Calculated properties

According to r2SCAN, LuAgSe2 in #19 has an electrons per atom (filled shells, Ag 4d) of 9.8, a band centre from the valence band top (filled shells, Ag 4d) of -3.61 eV, an electrons per atom (filled shells, Lu 5d) of 1.9, an electrons per atom (filled shells, Lu 4f) of 14, a band centre from the valence band top (filled shells, Lu 4f) of -5.03 eV and an electrons per atom (filled shells, Se 4p) of 4.8.

At the r2SCAN level, V13Fe2 in #2 shows an electrons per atom (filled shells, V 3d) of 4.0, a band centre from the Fermi level (filled shells, V 3d) of -1.53 eV, an electrons per atom (filled shells, Fe 3d) of 6.9 and a band centre from the Fermi level (filled shells, Fe 3d) of -2.20 eV.